Calculated properties

In₂LaCa₃ (Pmc2₁, no. 26) / r²SCAN (remark: metallic, and in good metals electrons carry most of the heat) / bulk over shear modulus: 1.83 / longitudinal sound speed: 3.63 km/s / transverse sound speed: 2.04 km/s / mean sound speed: 2.27 km/s / Debye temperature: 211 K / minimum lattice thermal conductivity: 0.42 W/(m K)
Y₄SiAs₂Se (I4̄m2, no. 119) / r²SCAN (remark: metallic, and in good metals electrons carry most of the heat) / bulk over shear modulus: 1.47 / longitudinal sound speed: 5.38 km/s / transverse sound speed: 3.21 km/s / mean sound speed: 3.56 km/s / Debye temperature: 364 K / minimum lattice thermal conductivity: 0.78 W/(m K)
GaIrRuSi (F4̄3m, no. 216) / r²SCAN (remark: metallic, and in good metals electrons carry most of the heat) / bulk over shear modulus: 2.81 / longitudinal sound speed: 5.58 km/s / transverse sound speed: 2.75 km/s / mean sound speed: 3.08 km/s / Debye temperature: 389 K / minimum lattice thermal conductivity: 1.1 W/(m K)
ZnAg₂GeSe₄ (I4̄, no. 82) / r²SCAN / bulk over shear modulus: 3.53 / longitudinal sound speed: 3.70 km/s / transverse sound speed: 1.68 km/s / mean sound speed: 1.89 km/s / Debye temperature: 193 K / minimum lattice thermal conductivity: 0.46 W/(m K)
inverse perovskite PbSr₃O / r2SCAN+rVV10 / bulk over shear modulus: 1.20 / longitudinal sound speed: 4.16 km/s / transverse sound speed: 2.61 km/s / mean sound speed: 2.88 km/s / Debye temperature: 285 K / minimum lattice thermal conductivity: 0.58 W/(m K)
AlRu₅Ta₂B₂ (P4/mbm, no. 127) / r²SCAN (remark: metallic, and in good metals electrons carry most of the heat) / bulk over shear modulus: 1.78 / longitudinal sound speed: 6.47 km/s / transverse sound speed: 3.67 km/s / mean sound speed: 4.08 km/s / Debye temperature: 520 K / minimum lattice thermal conductivity: 1.4 W/(m K)
CrTe₂ (chromium ditelluride) (P6₃mc, no. 186) / r2SCAN+rVV10 (remark: metallic, and in good metals electrons carry most of the heat) / bulk over shear modulus: 2.74 / longitudinal sound speed: 2.93 km/s / transverse sound speed: 1.45 km/s / mean sound speed: 1.63 km/s / Debye temperature: 163 K / minimum lattice thermal conductivity: 0.37 W/(m K)
GaIrLa₂ (P2₁/m, no. 11) / r²SCAN (remark: metallic, and in good metals electrons carry most of the heat) / bulk over shear modulus: 3.22 / longitudinal sound speed: 3.16 km/s / transverse sound speed: 1.48 km/s / mean sound speed: 1.67 km/s / Debye temperature: 167 K / minimum lattice thermal conductivity: 0.39 W/(m K)
Ti6CoNi (I4/mmm) / r²SCAN (remark: metallic, and in good metals electrons carry most of the heat) / bulk over shear modulus: 2.10 / longitudinal sound speed: 6.12 km/s / transverse sound speed: 3.30 km/s / mean sound speed: 3.69 km/s / Debye temperature: 443 K / minimum lattice thermal conductivity: 1.2 W/(m K)
RuPtCoO₆ (P3̄1c, no. 163) / r2SCAN+U (remark: metallic, and in good metals electrons carry most of the heat) / bulk over shear modulus: 2.22 / longitudinal sound speed: 5.45 km/s / transverse sound speed: 2.89 km/s / mean sound speed: 3.23 km/s / Debye temperature: 437 K / minimum lattice thermal conductivity: 1.3 W/(m K)
AuRh₄Y₅ (P4/mmm, no. 123) / r²SCAN (remark: metallic, and in good metals electrons carry most of the heat) / bulk over shear modulus: 3.03 / longitudinal sound speed: 4.33 km/s / transverse sound speed: 2.07 km/s / mean sound speed: 2.33 km/s / Debye temperature: 253 K / minimum lattice thermal conductivity: 0.63 W/(m K)
KOsOF4 (C2/m) / r²SCAN / bulk over shear modulus: 1.47 / longitudinal sound speed: 3.81 km/s / transverse sound speed: 2.28 km/s / mean sound speed: 2.52 km/s / Debye temperature: 310 K / minimum lattice thermal conductivity: 0.79 W/(m K)
CsC₃ON₃ (P2₁/c, no. 14) / r²SCAN / bulk over shear modulus: 1.94 / longitudinal sound speed: 2.67 km/s / transverse sound speed: 1.48 km/s / mean sound speed: 1.64 km/s / Debye temperature: 187 K / minimum lattice thermal conductivity: 0.46 W/(m K)
ordered La₃In₀.₈Al₀.₂ (P4/mmm, no. 123) / r²SCAN (remark: metallic, and in good metals electrons carry most of the heat) / bulk over shear modulus: 1.69 / longitudinal sound speed: 3.16 km/s / transverse sound speed: 1.82 km/s / mean sound speed: 2.02 km/s / Debye temperature: 189 K / minimum lattice thermal conductivity: 0.37 W/(m K)
SnScLa (I4/mmm, no. 139) / r²SCAN (remark: metallic, and in good metals electrons carry most of the heat) / bulk over shear modulus: 1.61 / longitudinal sound speed: 4.37 km/s / transverse sound speed: 2.55 km/s / mean sound speed: 2.83 km/s / Debye temperature: 272 K / minimum lattice thermal conductivity: 0.55 W/(m K)
GaCu₈ (I4/mmm, no. 139) / r²SCAN (remark: metallic, and in good metals electrons carry most of the heat) / bulk over shear modulus: 3.00 / longitudinal sound speed: 5.00 km/s / transverse sound speed: 2.40 km/s / mean sound speed: 2.70 km/s / Debye temperature: 354 K / minimum lattice thermal conductivity: 1.1 W/(m K)
GaGeS (R3̄m, no. 166) / r2SCAN+rVV10 / bulk over shear modulus: 1.58 / longitudinal sound speed: 4.21 km/s / transverse sound speed: 2.47 km/s / mean sound speed: 2.73 km/s / Debye temperature: 290 K / minimum lattice thermal conductivity: 0.65 W/(m K)
WSrN₃ (P1, no. 1) / r²SCAN / bulk over shear modulus: 1.89 / longitudinal sound speed: 5.18 km/s / transverse sound speed: 2.88 km/s / mean sound speed: 3.21 km/s / Debye temperature: 393 K / minimum lattice thermal conductivity: 1.0 W/(m K)
SrBOF₃ (P2₁/c, no. 14) / r²SCAN / bulk over shear modulus: 1.59 / longitudinal sound speed: 5.04 km/s / transverse sound speed: 2.95 km/s / mean sound speed: 3.27 km/s / Debye temperature: 431 K / minimum lattice thermal conductivity: 1.2 W/(m K)
Pb₄Na₁₅ (I4̄3d, no. 220) / r²SCAN (remark: metallic, and in good metals electrons carry most of the heat) / bulk over shear modulus: 1.80 / longitudinal sound speed: 2.74 km/s / transverse sound speed: 1.55 km/s / mean sound speed: 1.73 km/s / Debye temperature: 165 K / minimum lattice thermal conductivity: 0.33 W/(m K)
Cu₂Co₃La (P6/mmm, no. 191) / r²SCAN (remark: metallic, and in good metals electrons carry most of the heat) / bulk over shear modulus: 2.36 / longitudinal sound speed: 4.68 km/s / transverse sound speed: 2.44 km/s / mean sound speed: 2.73 km/s / Debye temperature: 330 K / minimum lattice thermal conductivity: 0.88 W/(m K)
BiAlS3 (P21/c) / r2SCAN+rVV10 / bulk over shear modulus: 1.46 / longitudinal sound speed: 3.42 km/s / transverse sound speed: 2.04 km/s / mean sound speed: 2.26 km/s / Debye temperature: 235 K / minimum lattice thermal conductivity: 0.51 W/(m K)
AgCu₅Pd₂ (I4/mmm, no. 139) / r²SCAN (remark: metallic, and in good metals electrons carry most of the heat) / bulk over shear modulus: 3.21 / longitudinal sound speed: 4.71 km/s / transverse sound speed: 2.21 km/s / mean sound speed: 2.49 km/s / Debye temperature: 314 K / minimum lattice thermal conductivity: 0.91 W/(m K)
AlCa₂O₃F (P4/nmm, no. 129) / r²SCAN / bulk over shear modulus: 1.87 / longitudinal sound speed: 8.06 km/s / transverse sound speed: 4.51 km/s / mean sound speed: 5.02 km/s / Debye temperature: 659 K / minimum lattice thermal conductivity: 1.9 W/(m K)
cis-dichlorodiammineplatinum(II) / r2SCAN+rVV10 / bulk over shear modulus: 2.30 / longitudinal sound speed: 2.82 km/s / transverse sound speed: 1.48 km/s / mean sound speed: 1.65 km/s / Debye temperature: 219 K / minimum lattice thermal conductivity: 0.64 W/(m K)
PtIrSc₂ (P4/mmm, no. 123) / r²SCAN (remark: metallic, and in good metals electrons carry most of the heat) / bulk over shear modulus: 2.92 / longitudinal sound speed: 4.56 km/s / transverse sound speed: 2.21 km/s / mean sound speed: 2.49 km/s / Debye temperature: 287 K / minimum lattice thermal conductivity: 0.75 W/(m K)
NiV₇ (I4/mmm, no. 139) / r²SCAN (remark: metallic, and in good metals electrons carry most of the heat) / bulk over shear modulus: 3.14 / longitudinal sound speed: 6.40 km/s / transverse sound speed: 3.03 km/s / mean sound speed: 3.41 km/s / Debye temperature: 433 K / minimum lattice thermal conductivity: 1.3 W/(m K)
Mn₈Nb₃Sc (Cm, no. 8) / r²SCAN (remark: metallic, and in good metals electrons carry most of the heat) / bulk over shear modulus: 1.02 / longitudinal sound speed: 5.55 km/s / transverse sound speed: 3.62 km/s / mean sound speed: 3.97 km/s / Debye temperature: 478 K / minimum lattice thermal conductivity: 1.2 W/(m K)
Ni₅Co (P6̄m2, no. 187) / r²SCAN (remark: metallic, and in good metals electrons carry most of the heat) / bulk over shear modulus: 2.27 / longitudinal sound speed: 6.13 km/s / transverse sound speed: 3.23 km/s / mean sound speed: 3.61 km/s / Debye temperature: 489 K / minimum lattice thermal conductivity: 1.5 W/(m K)
SnLa₅Se₄ (I4/m, no. 87) / r2SCAN+rVV10 (remark: metallic, and in good metals electrons carry most of the heat) / bulk over shear modulus: 1.88 / longitudinal sound speed: 4.29 km/s / transverse sound speed: 2.39 km/s / mean sound speed: 2.66 km/s / Debye temperature: 256 K / minimum lattice thermal conductivity: 0.53 W/(m K)
AlGa₂Pt₂NiZr₃ (Amm2, no. 38) / r²SCAN (remark: metallic, and in good metals electrons carry most of the heat) / bulk over shear modulus: 2.07 / longitudinal sound speed: 5.26 km/s / transverse sound speed: 2.85 km/s / mean sound speed: 3.18 km/s / Debye temperature: 369 K / minimum lattice thermal conductivity: 0.92 W/(m K)
Pd₄SrSb₁₂ (Im3̄, no. 204) / r2SCAN+rVV10 (remark: metallic, and in good metals electrons carry most of the heat) / bulk over shear modulus: 3.43 / longitudinal sound speed: 3.83 km/s / transverse sound speed: 1.76 km/s / mean sound speed: 1.98 km/s / Debye temperature: 200 K / minimum lattice thermal conductivity: 0.47 W/(m K)